Nb2SnO6 [C2/m] by M11 → calculated band gap 8.1 eV [experiment: Nb2SnO6 (C2/c): optical gap 2.3 eV (powder, diffuse reflectance)]